Formula  Space group  System  Functional  Result
Ti4SiN2  Cmcm  -  PBEsol+DMFT  largest lasting moment of a d shell in the paramagnet 0.114 μB; largest instantaneous moment of a d shell 1.553 μB
Ni1 Pt1 Sr6  P312, No. 149  -  PBEsol+DMFT  largest lasting moment of a d shell in the paramagnet 0.000 μB; largest instantaneous moment of a d shell 0.767 μB; mass enhancement of the quasiparticles 1.007
Fe2 Ni5 (100) surface  C2/c, No. 15  film thickness 10.9 Å  PBEsol+DMFT  largest lasting moment of a d shell in the paramagnet 2.464 μB; largest instantaneous moment of a d shell 2.712 μB
As1 Mg1 Ru1  P4/nmm, No. 129  -  PBEsol+DMFT  largest lasting moment of a d shell in the paramagnet 0.084 μB; largest instantaneous moment of a d shell 1.409 μB
B1 C1 Fe3 Ho1  P6_3/mmc, No. 194  -  PBEsol+DMFT  largest lasting moment of a d shell in the paramagnet 0.575 μB; largest instantaneous moment of a d shell 1.794 μB; mass enhancement of the quasiparticles 1.740
Hf1 Ni1 Si3 Zr1  Pm, No. 6  -  PBEsol+DMFT  largest lasting moment of a d shell in the paramagnet 0.090 μB; largest instantaneous moment of a d shell 1.046 μB; mass enhancement of the quasiparticles 1.117
Ba3 Fe2 O9 Ti1  P-3m1, No. 164  -  PBEsol+DMFT  largest lasting moment of a d shell in the paramagnet 3.864 μB; largest instantaneous moment of a d shell 4.015 μB
Mn1 Ti2 V2  I4/mmm, No. 139  -  PBEsol+DMFT  largest lasting moment of a d shell in the paramagnet 0.308 μB; largest instantaneous moment of a d shell 1.927 μB; mass enhancement of the quasiparticles 1.312
Mn3 O6 W1  R3, No. 146  -  PBEsol+DMFT  largest lasting moment of a d shell in the paramagnet 4.832 μB; largest instantaneous moment of a d shell 4.848 μB
La1 P1 Rh1  P6_3/mmc, No. 194  -  PBEsol+DMFT  largest lasting moment of a d shell in the paramagnet 0.081 μB; largest instantaneous moment of a d shell 1.181 μB; mass enhancement of the quasiparticles 1.076
Ir6 Mn1 Ti5  Immm, No. 71  point defect Pt_Ir (13-fold site), 1 in every 12 substituted  PBEsol+DMFT  largest lasting moment of a d shell in the paramagnet 3.225 μB; largest instantaneous moment of a d shell 3.473 μB
Ag1 Pd1 Sc2  Fm-3m, No. 225  -  PBEsol+DMFT  largest lasting moment of a d shell in the paramagnet 0.006 μB; largest instantaneous moment of a d shell 0.744 μB
Mo2 Ta1 W3  P4/mmm, No. 123  -  PBEsol+DMFT  largest lasting moment of a d shell in the paramagnet 0.025 μB; largest instantaneous moment of a d shell 1.717 μB; mass enhancement of the quasiparticles 1.039
Ni5 Ru1  Amm2, No. 38  -  PBEsol+DMFT  largest lasting moment of a d shell in the paramagnet 0.371 μB; largest instantaneous moment of a d shell 1.575 μB; mass enhancement of the quasiparticles 1.966
Al1 Co4 Ti3  P4/mmm, No. 123  point defect Si_Al, 1 in every 4 substituted  PBEsol+DMFT  largest lasting moment of a d shell in the paramagnet 0.421 μB; largest instantaneous moment of a d shell 1.606 μB
double perovskite barium dysprosium niobate  -  point defect Mo_Nb, 1 in every 4 substituted  PBEsol+DMFT  largest lasting moment of a d shell in the paramagnet 0.838 μB; largest instantaneous moment of a d shell 1.608 μB
Ga1 Mn1 Ni1 Rh1 (110) surface  F-43m, No. 216  film thickness 6.2 Å  PBEsol+DMFT  largest lasting moment of a d shell in the paramagnet 4.003 μB; largest instantaneous moment of a d shell 4.089 μB
full-Heusler MnFe2Si  -  point defect Mo_Mn, 1 in every 8 substituted  PBEsol+DMFT  largest lasting moment of a d shell in the paramagnet 2.761 μB; largest instantaneous moment of a d shell 3.083 μB
Ni1 P1 S1  Pca2_1, No. 29  -  PBEsol+DMFT  largest lasting moment of a d shell in the paramagnet 0.148 μB; largest instantaneous moment of a d shell 1.067 μB
Al3 In2 Rh1 Y3  P-62m, No. 189  -  PBEsol+DMFT  largest lasting moment of a d shell in the paramagnet 0.028 μB; largest instantaneous moment of a d shell 1.173 μB; mass enhancement of the quasiparticles 1.009
K2Cu3Ge5O14  P-1  Pb substituting for Ge (site 3 of 3), 1 in 5  PBEsol+DMFT  largest lasting moment of a d shell in the paramagnet 0.900 μB; largest instantaneous moment of a d shell 0.959 μB
C3 Hf1 Mo1 Ta2  Cm, No. 8  -  PBEsol+DMFT  largest lasting moment of a d shell in the paramagnet 0.000 μB; largest instantaneous moment of a d shell 1.723 μB; mass enhancement of the quasiparticles 1.020
Cr2 Ni1 Te4  I4_1/amd, No. 141  -  PBEsol+DMFT  largest lasting moment of a d shell in the paramagnet 3.194 μB; largest instantaneous moment of a d shell 3.440 μB
Co1 La1 N3  C2/m, No. 12  -  PBEsol+DMFT  largest lasting moment of a d shell in the paramagnet 0.132 μB; largest instantaneous moment of a d shell 1.373 μB
Co6 Fe1 Ni2  C2/m, No. 12  -  PBEsol+DMFT  largest lasting moment of a d shell in the paramagnet 2.142 μB; largest instantaneous moment of a d shell 2.546 μB
C1 F2 Ti2  -  2D form  PBEsol+DMFT  largest lasting moment of a d shell in the paramagnet 0.114 μB; largest instantaneous moment of a d shell 1.473 μB
Mo1 Nb5 (010) surface  Cmmm, No. 65  film thickness 6.8 Å  PBEsol+DMFT  largest lasting moment of a d shell in the paramagnet 0.157 μB; largest instantaneous moment of a d shell 1.778 μB; mass enhancement of the quasiparticles 1.119
ScFe4P2  P42/mnm  (001) surface, 8.8 Å film  PBEsol+DMFT  largest lasting moment of a d shell in the paramagnet 1.798 μB; largest instantaneous moment of a d shell 2.317 μB
B2 MnRh  -  point defect Au_Rh, 1 in every 16 substituted  PBEsol+DMFT  largest lasting moment of a d shell in the paramagnet 3.779 μB; largest instantaneous moment of a d shell 3.910 μB
tistarite (titanium(III) oxide)  -  -  PBEsol+DMFT  largest lasting moment of a d shell in the paramagnet 0.164 μB; largest instantaneous moment of a d shell 1.329 μB
Co5 Fe3 Ni2  Cm, No. 8  -  PBEsol+DMFT  largest lasting moment of a d shell in the paramagnet 1.517 μB; largest instantaneous moment of a d shell 2.259 μB
Ni1 Pt3  R-3m, No. 166  -  PBEsol+DMFT  largest lasting moment of a d shell in the paramagnet 0.478 μB; largest instantaneous moment of a d shell 1.062 μB; mass enhancement of the quasiparticles 1.481